A Si-on-C antisite next to a F substitutional on C in 4H-silicon carbide [P6₃mc] (4H, q = +3, C site (4 × Si at 1.89 Å)) was studied in r2SCAN meta-GGA (remark: such values missed their lab check; the frozen core may make Si's shifts 10 to 20% too large), where its initial-state shift in Si 2p core-electron binding energy (ΔCEBE) from its perfect-crystal value, for a single atom 1.3 Å from the defect center equals 1.63 eV, its initial-state shift in Si 2p core-electron binding energy (ΔCEBE) from its perfect-crystal value, for a single atom 1.6 Å from the defect center equals -1.39 eV, its initial-state Si 2p core-level binding energy shift relative to the pristine crystal, averaged over 2 atoms at 2.8 Å from the defect center (lower value of 2 inequivalent site types at that distance) equals 0.56 eV, its initial-state Si 2p core-level shift (CLS, binding-energy scale) from pristine bulk for one atom in the shell 2.8 Å from the defect center, higher in value of the shell's 2 site classes equals 2.01 eV, its initial-state shift in Si 2p core-electron binding energy (ΔCEBE) from its perfect-crystal value, for a single atom 2.9 Å from the defect center equals 2.03 eV and its initial-state shift in Si 2p core-electron binding energy (ΔCEBE) from its perfect-crystal value, for a single atom 3.3 Å from the defect center equals 2.06 eV.